Computed values

According to optB86b-vdW on r²SCAN geometries, vacancy-mediated migration of Nb in RuTi (Pm-3m, no. 221) (on Ru's site, paired with a vacancy of Ru, rich limits set by the pure elements or spontaneous vacancies, ignoring other compounds) (remark: the same calculation in r2SCAN missed its lab check; a structure wasn't relaxed in its final electronic state; an upper bound; diffusion in real samples may be far faster) has an activation energy of diffusion with equilibrium vacancies (Ru-rich) of 6.76 eV and an activation energy of diffusion with equilibrium vacancies (Ti-rich) of 5.23 eV.